DFT results

Al₈Cu₄Y (space group No. 139) was studied in r²SCAN, where its net magnetic moment equals 0.00 μB per atom. Within PBEsol, BN: monolayer hexagonal BN with 1 Al and 4 C added, and 1 B removed, structure 362fb6 is found to have an energy from the start of -2.40 eV.